Simulation summary

Calculations on a neutral B interstitial in Mn2CoPtNi8 in P2/m (24-atom cell) with PBEsol yield a maximum atomic displacement in the host lattice of 0.201 Å.